formula; theory; remark; Ti_Ru–V_Ru pair migration barrier [eV]
migration of Ti atoms through the bulk ruthenium lattice; r2SCAN; this method missed its lab check; 2.29